Computed values

crystal	symmetry	case	method	remark	surface energy [J m⁻²]
AlB2-type BaGa2	P6/mmm	(11-20) surface, 4.4 Å film	DFT (PBEsol)	-	0.77
AgBS2	C2/c	(001) surface, 11.6 Å film	DFT (PBEsol)	-	0.40
InGaTe	P3m1	(11-20) surface, 6.2 Å film	hybrid DFT (HSE06)	doubtful: it includes the strain energy of another functional's geometry	0.20
Ag2Au4Pd5(100) slab	P-1, No. 2	14.3 Å film	EAM (force field)	-	1.55
NiRh2(010) slab	Pmmn, No. 59	9.2 Å film	MACE-MPA-0 (machine-learned potential)	-	2.28
Co8Fe(100) slab	I4/mmm, No. 139	11.1 Å film	MEAM (force field)	-	2.18
Br4F2Rb2Ta(110) slab	C2/m, No. 12	17.8 Å film	DFT (r2SCAN)	-	0.07
Ir3Ni(11-20) slab	P-6m2, No. 187	6.7 Å film	BLYP	doubtful: it includes the strain energy of another functional's geometry	2.42
C4Ti2VW(010) slab	C2/m, No. 12	4.5 Å film	PET-OMAD-S (machine-learned potential)	-	3.56
Cu3InO2(110) slab	Cmce, No. 64	9.2 Å film	N12	doubtful: it includes the strain energy of another functional's geometry	0.41
AuGa(11-20) slab	P63/mmc, No. 194	5.8 Å film	DFT (r2SCAN)	-	0.83
Bi2Hg(10-10) slab	P-3m1, No. 164	15.6 Å film	hybrid DFT (HSE06)	doubtful: it includes the strain energy of another functional's geometry	0.46
Be2CaN2(100) slab	I4/mcm, No. 140	5.5 Å film	PET-OMat-S+D3(BJ) (machine-learned potential)	-	2.69
Ga2PtY2(010) slab	C2/m, No. 12	6.4 Å film	DFT (PBEsol)	-	1.56
BaSe3Si(001) slab	C2/m, No. 12	5.3 Å film	PET-OMAD-S (machine-learned potential)	-	0.11
MgTe3Zn2(010) slab	Cc, No. 9	19.8 Å film	DFT (r2SCAN)	-	0.35